Simulation summary

Formula	System	Theory	Smallest Wiberg index between cobalt and a coordinated carboxyl oxygen	WBI_max for Co–O(carboxyl)	WBI(Co–N_amine)
[Co(C2H4NO2)3]- (solvent: water)	octahedral, quartet, ligand bound by 3 amine N and 3 carboxyl O; ligand, in any protonation state: glycinate	ωB97M-V/SMD//B3LYP-D4 with no outer waters	0.16	0.17	0.18